First-principles data

[r²SCAN] cubic AlCoMnTa (#216), at 600 kelvin: frequency ω at which the normalized cumulative κ_L reaches 50% = 77 cm-1, frequency ω at which the normalized cumulative κ_L reaches 90% = 169 cm-1